Calculated properties

* monoclinic PdBaP in P2<sub>1</sub>/c, monoclinic: r²SCAN+rVV10 Bader volume averaged over Ba sites 27.4 Å³, Bader volume averaged over Pd sites 22.2 Å³, Bader volume averaged over P sites 25.0 Å³
* rhombohedral Pt<sub>9</sub>YLa<sub>2</sub> in R-3m, rhombohedral: r²SCAN Bader volume averaged over La sites 19.3 Å³, Bader volume averaged over Y sites 15.7 Å³, Bader volume averaged over Pt sites 19.3 Å³